DFT results

[r2SCAN+rVV10] α-cristobalite SiO2(101) surface with a coverage of 4.9 F/nm², etch step (*O)2SiF2 + HF(g) + NH3(g) → (*O)SiF3 + *OH + NH3(g) (HF breaking the Si-O back bond, with NH3 as the proton's relay; once the site has reacted with 1 HF), 1.63 nm² supercell (remark: the saddle covers only a later part of the step): zero-point correction to the activation barrier (from the start of the path) = -0.12 eV, zero-point correction to the transition-state energy (relative to the separated reactants) = 0.14 eV